DFT results

formula, symmetry, case, theory, atomic volume [Å^3/atom]
trigonal LuHfSbO6, P312, -, r2SCAN, 12.9
cubic ordered NiAl0.75In1.25, P-43m, -, MACE-MPA-0 (machine-learned potential), 18.4
trigonal CsHgInF6, P312, -, LDA, 20.2
tetragonal Hf2TiCN2, I4/mmm, -, PBEsol, 11.0
hexagonal ZrTaNb4N6, P-6m2, -, GAM, 11.0
monoclinic ScSbSe3, P2_1/m, uniaxial strain ∥ [100]: +1%, r2SCAN+D3(BJ), 26.3
Zr3ZnGa3Ge2, P-62m, -, PBEsol, 17.0
monoclinic NaLiCdO2, C2/m, (001) in-plane biaxial strain of +1.5%, MACE-MPA-0 (machine-learned potential), 14.1
tetragonal CaLaSe2, P4/mmm, -, r2SCAN, 27.5
orthorhombic CaB2C2, Pnnm, -, PBEsol, 10.8
orthorhombic ScGe2, Cmcm, -, PBEsol, 17.8
cubic TiCuAl6, Fm-3m, -, PBEsol, 15.1
monoclinic ordered Ga0.5Al0.25In0.25P, Cm, -, LDA, 21.3
orthorhombic HgBe3S2Se2, Pmm2, (001) in-plane biaxial strain of +0.8%, MACE-MPA-0 (machine-learned potential), 18.8
triclinic ordered BaAs2.25P0.75, P1, -, r2SCAN, 28.1
V2Co, I4/mcm, -, LAK, 12.9
orthorhombic HfV3C2N2, Pmmm, -, PBEsol, 9.5
CsNaPH, P3m1, -, HSE06, 27.7
Ca4PbTeSe4, I4/m, -, r2SCAN, 28.2
Y2Ir2In, Immm, +3% biaxial strain in the (100) plane, PET-OMAD-S (machine-learned potential), 21.6
tetragonal Hf4PtAg, P4/mmm, -, HSE06, 20.2
orthorhombic Pd6CuAu2Zn3, Cmmm, -, r2SCAN+SOC, 14.6
HgInPSe, R3m, -, PBEsol, 26.9
BaAg2GaGe, I4mm, -, HSE06, 23.5